an O vacancy near the interface of Al2O3 on Ga-terminated GaAs(001), 1.3 Å into the amorphous Al2O3 from interface 2, the lower cation-terminated (001) face of GaAs against Al2O3, at a site bonded to 2 Al + 1 Ga
functional: HSE06
remark: one site in one model; not converged with the cell's size; a lower structure may be missing; this method missed its lab check
vertical CTL from q = +2 to q = +1 with respect to the GaAs VBM: 1.53 eV
E_relax after vertical transition (+2 → +1): 0.86 eV
vertical CTL from q = +1 to q = +2 with respect to the GaAs VBM: -0.08 eV
E_relax after vertical transition (+1 → +2): 0.76 eV
ΔQ (+2/+1): 6.0 amu^½ Å